DFT results

formula; system; theory; remark; result
Al2O3 (amorphous) on (11-20) ZnO; mean line of the regular O atoms inside the ZnO in a stack; PBEsol ΔSCF on HSE06 geometries; one small model of the interface; E_VBM(ZnO) − ECL(O 1s), calibrated to one measured line 529.46 eV
wurtzite AlN with B on 8.33% of the cation sites and Lu on 8.33% of the cation sites; stress-free, one quasi-random Al40B4Lu4N48 cell, single domain; GGA-PBEsol; the same calculation in r2SCAN+rVV10 missed its lab check; "piezoelectric coefficient d33 7.7 pm/V; piezoelectric coefficient d31 -3.2 pm/V; piezoelectric coefficient d15 -3.3 pm/V; d33,f with in-plane substrate clamping, along c 5.28 pm/V"